Y4CoAl in F-43m was studied in r2SCAN, where its number of electrons per f.u. not assigned to any atom equals 0.26.

Within r2SCAN, InPdPt₂Sn₂Y₃ in Amm2 is found to have an imaginary part of the interband dielectric function at 3 eV of 16 and an imaginary part of the interband dielectric function at 5 eV of 7.9.

CaGa₂Mg in Pnma was studied in r2SCAN, where its density of states at the Fermi energy equals 0.39 per eV per atom.

Within r²SCAN+rVV10, Rb₂STe in Pnma is found to have a V_zz(S) of 16.4 ×10²¹ V/m², an EFG asymmetry parameter η at the S site of 0.42, a magnitude of C_Q(S) of 27.4 MHz and a highest ν_NQR(S) of 14.1 MHz.